[vdW-DF2] tetragonal NbTaGe (P4/nmm) (remark: doubtful: it includes the strain energy of another functional's geometry): formation energy = -0.02 eV per atom
[PET-OMat-S (machine-learned potential)] orthorhombic Ta2Ir5Mn (Amm2): formation energy = -0.59 eV per atom
[optB88-vdW] cubic Mo6RhPd (Pm-3): formation energy = 0.04 eV per atom
[GGA-PBEsol] Y4IrTe3 (I4/mmm): formation energy = -1.05 eV per atom
[GGA-PBEsol] tetragonal La2Rh4FeP3 (P-4m2): formation energy = -1.01 eV per atom
[GGA-PBEsol] rhombohedral Ti4FeC2N3 (R3m): formation energy = -1.17 eV per atom
[GGA-PBEsol] hexagonal Ti4InPbN2 (P-6m2): formation energy = -1.15 eV per atom
[HSE] hexagonal RbKNaSb (P-6m2): formation energy = -0.48 eV per atom
[r²SCAN] orthorhombic Cr2TaMoC4 (Pmm2): formation energy = -0.01 eV per atom
[GGA-PBEsol] Cu2ZnSnS3Se (Cc): formation energy = -0.39 eV per atom
[DFT-LDA] cubic MgAu2Al (Fm-3m): formation energy = -0.53 eV per atom
[HSE] SnIn2GeP4 (Fmm2) (remark: doubtful: it includes the strain energy of another functional's geometry): formation energy = -0.05 eV per atom
[WC] monoclinic Nb2MoSe8 (C2/m) (remark: doubtful: it includes the strain energy of another functional's geometry): formation energy = -0.23 eV per atom
[MACE-MPA-0 (machine-learned potential)] rhombohedral ordered Cs0.25Rb0.75GdSe2 (R-3m): formation energy = -1.76 eV per atom
[GGA-PBEsol] tetragonal USbTe (I4/mmm): formation energy = -0.43 eV per atom
[DFT-LDA] tetragonal TaNbPt (P4/nmm) (remark: doubtful: it includes the strain energy of another functional's geometry): formation energy = -0.40 eV per atom
[GGA-PBEsol] monoclinic Zr6Sn3N2 (C2/m): formation energy = -0.98 eV per atom
[r²SCAN] monoclinic Sc2Pb3Ge (Pm): formation energy = -0.33 eV per atom
[HSE] trigonal PbNi2F6 (P-31m) (remark: doubtful: it includes the strain energy of another functional's geometry): formation energy = -2.48 eV per atom
[SevenNet-0 (machine-learned potential)] orthorhombic MnCo2Ni5 (Cmmm): formation energy = 0.00 eV per atom
[r²SCAN] tetragonal Hf3WO8 (P-4m2): formation energy = -3.27 eV per atom
[HSE] tetragonal V6MoFe (P4/mmm) (remark: doubtful: it includes the strain energy of another functional's geometry): formation energy = 0.04 eV per atom
[SevenNet-0 (machine-learned potential)] Mg3Hg4Se7 (R3m), R3m order with 14% unlike pairs: formation energy = -0.65 eV per atom
[GGA-PBEsol] cubic SrCaRuH6 (F-43m): formation energy = -0.65 eV per atom
[GGA-PBEsol] tetragonal ordered HfCuSn0.5Si0.5As (P-4m2): formation energy = -0.48 eV per atom
[WC] tetragonal Ti4CoHg (P4/mmm): formation energy = -0.24 eV per atom
[rSCAN] cubic Cd3PbTe4 (Pm-3m) (remark: doubtful: it includes the strain energy of another functional's geometry): formation energy = -0.38 eV per atom
[GGA-PBEsol] tetragonal HfTiN2O (I4mm): formation energy = -2.17 eV per atom
[r²SCAN] SrSnV2O8 (P-3m1): formation energy = -2.59 eV per atom
[HSE] cubic BaSrScRuO6 (F-43m) (remark: not the ground state): formation energy = -2.58 eV per atom
[optB86b-vdW] L12 Cu3Au (Pm-3m): formation energy = -0.05 eV per atom [measured: formation enthalpy -26.8 kJ/mol (L12)]
[SCAN+rVV10] monoclinic ordered Ca2Sn0.5Ge0.5Se3 (C2/m) (remark: doubtful: it includes the strain energy of another functional's geometry): formation energy = -1.59 eV per atom